Compound  Case  Method  Remark  Harmonic wavenumber (intensity-weighted mean) [cm-1]
Si(001)-(2×1):H surface (termination intact outside the sites involved)  band of the C-H stretch of CH bonded to C and Si (2 modes per cell) at the reacting site after the step C2H2(g) → C2H2* (at the two atoms of one dimer (bare Si and bare Si)), in-plane cell area of 2.4 nm²  rev-vdW-DF2  the product may have lower forms  3023